Computed values

At the r2SCAN+rVV10 level, H-covered amorphous InGaZnO4 (6.9 H/nm², initially bare) (in-plane supercell area: 1.16 nm2) (remark: a rebuilt layer, which a real surface needn't reach; one patch of a glass that a learned potential made) shows a q_H from Bader charge analysis, averaged over added H with 1 O in the first coordination shell of 0.61 e and an average H-O distance for added H with 1 bonded O neighbors of 0.983 Å. According to r2SCAN+rVV10, initially bare TiN(100), after replacing 1.4 N per nm² by 3 F each (0.71 nm² cell) has a q_F from Bader charge analysis, averaged over added F with 1 Ti in the first coordination shell of -0.69 e and an average F-Ti distance for added F with 1 bonded Ti neighbors of 1.813 Å. According to r2SCAN+rVV10, reconstructed bare β-Si3N4(0001) after substitution of F for N (4.0 N sites per nm², 3 F per site) (in-plane supercell area: 1.50 nm2) (remark: a rebuilt layer, which a real surface needn't reach) has a q_F from Bader charge analysis, averaged over added F with 1 Si in the first coordination shell of -0.86 e and an average F-Si distance for added F with 1 bonded Si neighbors of 1.574 Å. At the r2SCAN+rVV10 level, hydroxylated α-Al2O3(0001) (15.3 μ-OH nm⁻²) after adsorbing 0.7 HF nm⁻² (in-plane supercell area: 1.37 nm2) (remark: a rebuilt layer, which a real surface needn't reach) shows a q_F from Bader charge analysis, averaged over added F with 2 Al in the first coordination shell of -0.91 e and an average F-Al distance for added F with 2 bonded Al neighbors of 1.847 Å. At the r2SCAN+rVV10 level, the reconstructed clean β-Ga2O3(010) surface after adsorption of 2.9 HCl molecules per nm² (in-plane supercell area: 1.37 nm2) shows a q_Cl from Bader charge analysis, averaged over added Cl with 1 Ga in the first coordination shell of -0.61 e and an average Cl-Ga distance for added Cl with 1 bonded Ga neighbors of 2.158 Å. At the r2SCAN+rVV10 level, the Cu(110) surface carrying 5.6 adsorbed chlorine atoms per nm², with no termination before adsorption (in-plane supercell area: 0.72 nm2) shows a q_Cl from Bader charge analysis, averaged over added Cl with 2 Cu in the first coordination shell of -0.51 e and an average Cl-Cu distance for added Cl with 2 bonded Cu neighbors of 2.216 Å. At the r2SCAN+rVV10 level, initially bare AlN(10-10), after adsorbing 8.6 F per nm² (0.93 nm² cell) (remark: a rebuilt layer, which a real surface needn't reach) shows a q_F from Bader charge analysis, averaged over added F with 2 Al in the first coordination shell of -0.93 e and an average F-Al distance for added F with 2 bonded Al neighbors of 1.835 Å. At the r2SCAN+rVV10 level, the Pt(111) surface carrying 5.0 adsorbed bromine atoms per nm², with no termination before adsorption (in-plane supercell area: 0.80 nm2) (remark: r2SCAN+rVV10's magnetism here may be an artefact) shows a q_Br from Bader charge analysis, averaged over added Br with 2 Pt in the first coordination shell of -0.19 e and an average Br-Pt distance for added Br with 2 bonded Pt neighbors of 2.539 Å. According to r2SCAN+rVV10, HF-adsorbed fluorinated rutile TiO2(110) (rearranged, terminal + bridging F, 1.7 HF/nm²) (in-plane supercell area: 1.15 nm2) (remark: a rebuilt layer, which a real surface needn't reach; sensitive to the slab's thickness) has a q_H from Bader charge analysis, averaged over added H with 1 O in the first coordination shell of 0.65 e and an average H-O distance for added H with 1 bonded O neighbors of 0.974 Å. According to r2SCAN+rVV10, initially bare wurtzite ZnO(10-10), after replacing 0.7 O per nm² by S (1.34 nm² cell) has a q_S from Bader charge analysis, averaged over added S with 3 Zn in the first coordination shell of -0.90 e and an average S-Zn distance for added S with 3 bonded Zn neighbors of 2.256 Å. At the r2SCAN+rVV10 level, an F-decorated MoS2 single layer, 1.4 F adatoms per nm² (in-plane supercell area: 1.40 nm2) shows a q_F from Bader charge analysis, averaged over added F with 1 S in the first coordination shell of -0.62 e and an average F-S distance for added F with 1 bonded S neighbors of 1.699 Å. According to r2SCAN+rVV10, Cl adsorbed on clean cubic TaN(100), coverage 2.6 nm⁻² (in-plane supercell area: 0.77 nm2) (remark: the starting surface has a lower form) has a q_Cl from Bader charge analysis, averaged over added Cl with 1 Ta in the first coordination shell of -0.66 e and an average Cl-Ta distance for added Cl with 1 bonded Ta neighbors of 2.392 Å. According to r2SCAN+rVV10, the W(110) surface carrying 14.2 adsorbed hydrogen atoms per nm², with no termination before adsorption (in-plane supercell area: 0.85 nm2) has a q_H from Bader charge analysis, averaged over added H with 3 W in the first coordination shell of -0.47 e and an average H-W distance for added H with 3 bonded W neighbors of 1.991 Å. At the r2SCAN+rVV10 level, the Pd(111) surface carrying 22.9 adsorbed hydrogen atoms per nm², with no termination before adsorption (in-plane supercell area: 0.79 nm2) (remark: its electronic state is in doubt; r2SCAN+rVV10's magnetism here may be an artefact) shows a mean Bader charge on adsorbed H coordinated to 3 Pd at the fcc site of -0.08 e and a ⟨d(H–Pd)⟩ for added H with 3-fold Pd coordination in an fcc hollow of 1.793 Å. According to r2SCAN+rVV10, Si(111), with one H on each top Si atom, after adsorbing 5.2 HF per nm² (1.15 nm² cell) (remark: a rebuilt layer, which a real surface needn't reach) has a q_H from Bader charge analysis, averaged over added H with 1 Si in the first coordination shell of -0.66 e and an average H-Si distance for added H with 1 bonded Si neighbors of 1.487 Å. At the r2SCAN+rVV10 level, α-cristobalite SiO2(101) with 4.9 × 10^14 cm⁻² single silanols, after adsorbing 3.7 × 10^14 cm⁻² HF (in-plane supercell area: 1.63 nm2) shows a q_H from Bader charge analysis, averaged over added H with 1 O in the first coordination shell of 0.63 e and an average H-O distance for added H with 1 bonded O neighbors of 0.975 Å. According to r2SCAN+rVV10, GaN(0001) with 75% of the surface Ga atoms terminated by OH and 25% by H2O, after replacement of 1.0 OH/nm² with Br (in-plane supercell area: 1.05 nm2) (remark: the polar slab has an unscreened field; the starting surface has a lower form) has a q_Br from Bader charge analysis, averaged over added Br with 1 Ga in the first coordination shell of -0.58 e and an average Br-Ga distance for added Br with 1 bonded Ga neighbors of 2.360 Å. At the r2SCAN+rVV10 level, the Al(110) surface carrying 13.3 adsorbed oxygen atoms per nm², with no termination before adsorption (in-plane supercell area: 0.90 nm2) (remark: a rebuilt layer, which a real surface needn't reach) shows a ⟨Q_Bader⟩ for added O bound to 3 Al, the highest of which is more than 0.6 Å above it of -1.78 e and a mean oxygen–aluminum bond length for added oxygen that is 3-fold coordinated by aluminum and sits over 0.6 Å below at least one of those atoms of 1.804 Å. At the r2SCAN+rVV10 level, initially bare RuAl(110), after adsorbing 16.0 N per nm² (1.00 nm² cell) (remark: a rebuilt layer, which a real surface needn't reach; r2SCAN+rVV10's magnetism here may be an artefact) shows a mean Bader charge (added N bonded to 3 Al and 2 Ru, with at least one of those over 0.6 Å above it) of -2.05 e, a mean N-Al bond length (added N bonded to 3 Al and 2 Ru, with at least one of those over 0.6 Å above it) of 1.905 Å and a mean N-Ru bond length (added N bonded to 3 Al and 2 Ru, with at least one of those over 0.6 Å above it) of 2.177 Å. At the r2SCAN+rVV10 level, the initially bare bixbyite In2O3(111) surface at an adsorbed HCl coverage of 5.1 nm⁻² (in-plane supercell area: 1.78 nm2) (remark: a rebuilt layer, which a real surface needn't reach) shows a q_Cl from Bader charge analysis, averaged over added Cl with 2 In in the first coordination shell of -0.63 e and an average Cl-In distance for added Cl with 2 bonded In neighbors of 2.627 Å. According to r2SCAN+rVV10, initially clean rutile SnO2(110) with 2.3 adsorbed HCl molecules per nm² (in-plane supercell area: 1.29 nm2) (remark: sensitive to the slab's thickness) has a q_Cl from Bader charge analysis, averaged over added Cl with 1 Sn in the first coordination shell of -0.61 e and an average Cl-Sn distance for added Cl with 1 bonded Sn neighbors of 2.398 Å. At the r2SCAN+rVV10 level, HCl-covered InP(110) (0.7 HCl/nm², initially bare) (in-plane supercell area: 1.47 nm2) shows a q_H from Bader charge analysis, averaged over added H with 1 P in the first coordination shell of -0.48 e and an average H-P distance for added H with 1 bonded P neighbors of 1.417 Å. According to r2SCAN+rVV10, initially bare Si0.5Ge0.5(100), with buckled dimers (p(2×2)), after adsorbing 6.5 HCl per nm² (in-plane supercell area: 1.23 nm2) (remark: a rebuilt layer, which a real surface needn't reach; one random arrangement of the alloy) has a q_Cl from Bader charge analysis, averaged over added Cl with 1 Si in the first coordination shell of -0.77 e and an average Cl-Si distance for added Cl with 1 bonded Si neighbors of 2.052 Å. At the r2SCAN+rVV10 level, the clean p(2×2)-reconstructed Ge(100) surface with asymmetric (buckled) dimers after uptake of 1.6 N atoms/nm² (in-plane supercell area: 1.28 nm2) (remark: a rebuilt layer, which a real surface needn't reach) shows a ⟨Q_Bader⟩ for added N bound to 3 Ge, the highest of which is more than 0.6 Å above it of -1.51 e and a mean nitrogen–germanium bond length for added nitrogen that is 3-fold coordinated by germanium and sits over 0.6 Å below at least one of those atoms of 1.888 Å.